| Compound | Space group | System | measured | Theory | Remark | Result |
|---|---|---|---|---|---|---|
| tetragonal Al5Ta3 | No. 123 | zinc-for-aluminum substitution (next to 8 Al and 4 Ta), 1 in 20 | - | PBE | doubtful: it includes the strain energy of another functional's geometry | substitutional energy 0.08 eV |
| rhombohedral AgAu | No. 166 | (11-20) surface, 4.4 Å film | - | PBE | - | E_surf 0.91 J/m2 |
| potassium | - | slab model of the (111) surface, about 12 Å thick, with Cs for the outermost K | - | LDA | - | workfunction 2.04 eV |
| Ga3TeSeS | - | 2D form | - | PBE | - | E_mix (reference: Ga3TeSe2 and Ga3TeS2 sheets of the same type) 0.535 meV atom⁻¹ |
| CoSBr | Pmmn | sheet, 1 layer | - | WC | doubtful: it includes the strain energy of another functional's geometry | enthalpy of formation -0.56 eV per atom |
| hexagonal ZrHfC2 | No. 187 | (11-20) surface, 10.0 Å film | - | r²SCAN | - | E_surf 3.48 J/m2 |
| MnCoNi6 | P4/mmm | - | - | PET-OMat-S (machine-learned potential) | - | elastic stiffness constant C44 129.7 GPa |
| orthorhombic In4AuPdSb4 | No. 21 | (010) surface, 17.7 Å film | - | LDA | - | workfunction 4.29 eV |
| Sn3GeO8 | Cmmm | Sb substituting for Sn (site 2 of 2), 1 in 6 | - | r²SCAN | doubtful: it includes the strain energy of another functional's geometry | substitutional energy 1.95 eV |
| tetragonal TeSe2 | No. 96 | neutral selenium on the tellurium site, 24-atom cell, Se-rich | - | PET-MAD-S 1.6+D3(BJ) (machine-learned potential) | - | ΔEf 0.89 eV |
| hexagonal WMoS2Te2 | No. 187 | neutral vacancy on the tungsten sublattice, under -0.75% of biaxial strain in the (0001) plane (on the ordered crystal's own axes), 24-atom cell, from the pure elements | - | MACE-MPA-0+D3(BJ) (machine-learned potential) | - | ΔEf 3.92 eV |
| cubic aluminum phosphide | No. 205 | neutral vacancy on the phosphorus sublattice, 32-atom cell | undoped AlP (F-43m): band gap = 2.45 eV (300 K) | revPBE | - | calculated width of the largest electronic gap close to EF 0.777 eV; calculated energy of the lowest unoccupied state relative to the highest occupied state 0.000 eV |